Q: What does DFT-r2SCAN give for tetragonal NbAl3 in I4/mmm (D0₂₂, uniaxial tension along [101], other stresses relaxed)?
A: The deformation energy ΔE at 15% strain in tension is 203.4 meV per atom, the deformation energy ΔE at 17.5% strain in tension is 256.7 meV per atom and the deformation energy ΔE at 20% strain in tension is 309.0 meV per atom.